Calculations on the reaction Zn-O + HCl → Zn-Cl + H-O of one molecule with one Zn-O bond in Zn2SiO4 (amorphous) (at one 3.36 Å bond picked for a low transition state, with the attacked Zn bonded to 3 O, and the leaving O to 1 Si and 2 Zn at angles of 64°, 113° and 139° to the bond, in the product) with r²SCAN+rVV10 (remark: a learned potential made the glass; other bonds change too; the molecule falls apart with no barrier; the attacked bond doesn't fully break) yield a distance between the attacked Zn and the leaving O of 3.15 Å, a distance of the molecule's chlorine atom from the attacked zinc atom of 2.31 Å, a r(Cl_mol···H_transferred) of 2.65 Å and a distance between the leaving O and the transferred H of 1.04 Å.